According to r2SCAN+rVV10, the band of the symmetric N-C stretch of CH3 bonded to N (3 modes per cell) at the reacting site after the step S-H* + Hf(NMe2)4 → S-Hf(NMe2)3* + HNMe2 on (SH + H)/Ge(100)-(2×1) with one pair on every dimer and all pairs oriented alike along the row (computational cell 1.3 nm² in area) (remark: the product may have lower forms) has a mean length of the stretching bonds of 1.449 Å, a Cartesian force constant between the bond's two atoms (along the bond) of 20.3 eV/Å² and a share of the named motion in the band of 74 %.
According to HISS, the aluminum-oxygen pair (Al_Si–O_i) in Si (total magnetic moment 0 μB for q = +1 and 1 μB for q = 0) (remark: one charge is never the lowest (negative U)) has a mass-weighted displacement ΔQ between the charge states (+1/0) of 6.15 amu^½ Å and a largest displacement of an atom between the charge states (+1/0) of 0.63 Å.
According to PBEsol on HSE06 geometries, the titanium-oxygen pair (Ti_Zr–O_i) in baddeleyite (ZrO2) (charge -1, spin 1/2, about C1 symmetry, nucleus: O with 3 Zr at 2.05 to 2.18 Å, 2.53 Å from the atom with the most spin) (remark: this charge is never the stable one; the sign means little, as η is near 1) has a quadrupole coupling eQVzz/h of ¹⁷O of -0.70 MHz.
According to r²SCAN, the 10 O atoms (those within 4 Å of the defect) at an O vacancy (charge 0; the missing O was bonded to 1 Ga and 3 Zn; nearest metals Zn at 1.4 Å, Zn at 1.8 Å, Zn at 1.9 Å, Ga at 3.0 Å and Zn at 3.4 Å) in amorphous oxide of Ga and Zn in the atomic ratio 1:5 (remark: not checked against measurements; a learned potential made the glass; includes a lasting rearrangement of the glass) has a mean initial-state O 1s binding-energy shift (relative to the same atoms without the defect) of -0.13 eV.
At the rev-vdW-DF2//r2SCAN+rVV10 level, WCl5 adsorbed on bare bixbyite Y2O3(111) (coverage 0.52 per nm², intact) (remark: not checked against measurements) shows an adsorption energy (negative if bound) of -3.92 eV.
At the PBEsol on r2SCAN geometries level, Ru on Ta's site in TaN (P-62m) (the lowest of the inequivalent sites) (remark: not checked against measurements; may not be converged with the cell's size) shows a solution energy (against bulk Ru and bulk Ta) of 3.28 eV.
According to r2SCAN+rVV10, SnO2(110) (rutile, initially clean) following 1:2 O-to-Br exchange of 7.0 O/nm² (periodic surface cell, 1.29 nm² in area) (remark: a rebuilt layer, which a real surface needn't reach; from a provisional projection; sensitive to the slab's thickness) has a mean ICOHP of the intact back bonds to O before the modification (lifted surface Sn bonded to 3 Br of the added atoms) of -4.45 eV and a mean ICOHP of the intact back bonds to O after the modification (lifted surface Sn bonded to 3 Br of the added atoms) of -5.05 eV.
According to DD-r2SCAN, S on O's site next to interstitial H in monoclinic HfO2 (P21/c) (on the O site with 3 Hf neighbours at a mean 2.08 Å, net spin 1 μB at charge +2 and 0 μB at charge +1) (remark: it has rearranged away from the named sites; one charge is never the lowest (negative U); the host also self-traps holes; such values missed their lab check) has a vertical emission energy if radiative (hole capture at charge +1) of 0.64 eV and a vertical photoionization energy (hole release from charge +2) of 3.29 eV.
According to optB88-vdW//rev-vdW-DF2, the Langmuir–Hinshelwood step H2O* + F* → HF* + OH* on the (211) surface of Ir precovered with 12.8 F per nm² (slab area 1.09 × 10⁻¹⁴ cm² per cell) (remark: not checked against measurements; the layer rearranges into a higher form than its reference, and a lower one may exist; an adsorbed state may be short-lived) has a reaction energy (each species adsorbed separately) of 0.62 eV.
According to r²SCAN, an O atom (neighbours Ga at 1.84 Å (which has 4 O), Ga at 1.86 Å (4 O), In at 2.24 Å (5 O); 2.74 Å from the defect) at an O vacancy holding one H (charge +1; as H on metal; the missing O was bonded to 2 In and 1 Ga; nearest metals In at 1.9 Å, In at 2.1 Å, Ga at 2.8 Å, Zn at 3.3 Å and Ga at 3.4 Å) in In-Ga-Zn oxide (amorphous, 1:3:2 metal atomic ratio) (remark: such values missed their lab check; a learned potential made the glass) has a quadrupole coupling C_Q of ¹⁷O of 6.12 MHz and a field-gradient asymmetry η of 0.38.
According to r2SCAN on HSE06 geometries, Ir on Si's site in α-quartz SiO2 (P3221) (charge -2, spin 1/2, about C1 symmetry, nucleus: Si with 4 O at 1.58 to 1.65 Å, 2.96 Å from the atom with the most spin) (remark: the isotropic part lacks core polarization) has an isotropic ²⁹Si hyperfine coupling a of -9.97 MHz and an axial ²⁹Si hyperfine coupling b (A∥ = a + 2b) of -1.56 MHz.
According to RPBE on r2SCAN+rVV10 geometries, the short-circuited Ru(0001)/Pca2_1-Hf0.5Zr0.5O2(111)/Ru(0001) heterostructure (6 cation planes thick, ordered alloy, hcp Ru strained to fit the film, abrupt single-domain model, polarization counted from cubic fluorite, with Zr in place of all the outermost cations at its top interface, polarized away from the top interface) (remark: the same calculation in HSE06 missed its lab check) has an electron barrier (interface that the polarization points away from) of 1.64 eV, an electron barrier (interface that the polarization points toward) of 1.80 eV, a hole barrier (interface that the polarization points away from) of 2.49 eV and a hole barrier (interface that the polarization points toward) of 2.32 eV.